DFT results

- Pb1 S1 (Cmcm): r²SCAN+rVV10 density-of-states mass of the electrons 0.94 mₑ, electron mass in the lightest direction 0.09 mₑ, electron mass in the heaviest direction 3.20 mₑ, electrons' distance to the next band at their edge 3.35 eV, density-of-states mass of the holes 0.61 mₑ, hole mass in the lightest direction 0.18 mₑ; vs observed: Pb1 S1 (Fm-3m): electron mass 0.16 m_e (300 K, n-type, 1-17e17 cm-3, apparent Faraday mass assuming spherical energy surfaces, Faraday rotation); Pb1 S1 (halite, Fm-3m): hole mass 0.1 m_e (density-of-states)
- O5 S1 Si1 (C2/c): r²SCAN electronic permittivity 2.85